formula, symmetry, functional, remark, result
W2MoO9, Cmmm, PET-OMat-S (machine-learned potential), -, shear modulus (VRH average) 107.4 GPa; Young's modulus (Voigt–Reuss–Hill average) 264.3 GPa
YNiPdAl3 intermetallic, P63/mmc, PET-OMat-S (machine-learned potential), -, shear modulus (VRH average) 63.14 GPa; Young's modulus (Voigt–Reuss–Hill average) 159.2 GPa; c11 177.3 GPa; c12 60.04 GPa; c13 78.23 GPa; c33 218.2 GPa
copper titanium tungsten oxide (Cu2TiWO6), R3, PET-OMAD-S (machine-learned potential), doubtful, shear modulus (VRH average) 63.50 GPa; Young's modulus (Voigt–Reuss–Hill average) 173.8 GPa; c11 346.0 GPa; c12 195.5 GPa; c13 161.9 GPa; c33 272.6 GPa
Cu6STeCl2, C2, PET-OMat-S (machine-learned potential), -, shear modulus (VRH average) 14.77 GPa; Young's modulus (Voigt–Reuss–Hill average) 41.11 GPa; Poisson's ratio νH in the Hill approximation 0.392; isotropic aggregate VP 3.882 km/s; vt (polycrystal) 1.637 km/s; θD from the mean sound velocity 208.6 K
VCr5Co4 intermetallic, P4/mmm, PET-OMat-S (machine-learned potential), -, shear modulus (VRH average) 84.31 GPa; Young's modulus (Voigt–Reuss–Hill average) 216.6 GPa; c11 241.7 GPa; c12 118.6 GPa; c13 136.0 GPa; c33 246.6 GPa
rubidium gallium fluoride (RbGaF4), I-4m2, DFT (LDA), -, shear modulus (VRH average) 14.95 GPa; Young's modulus (Voigt–Reuss–Hill average) 39.10 GPa; c11 62.23 GPa; c12 20.00 GPa; c13 25.09 GPa
indium gallium phosphide (InGa2P3), P3m1, PET-OMat-S (machine-learned potential), -, shear modulus (VRH average) 39.87 GPa; Young's modulus (Voigt–Reuss–Hill average) 100.1 GPa; c11 124.9 GPa; c12 40.60 GPa; c13 34.75 GPa; c33 145.4 GPa
WNb5 intermetallic, P2/m, MACE-MPA-0 (machine-learned potential), -, shear modulus (VRH average) 26.48 GPa; Young's modulus (Voigt–Reuss–Hill average) 76.08 GPa; Poisson's ratio νH in the Hill approximation 0.437; isotropic aggregate VP 4.838 km/s; vt (polycrystal) 1.623 km/s; θD from the mean sound velocity 210.3 K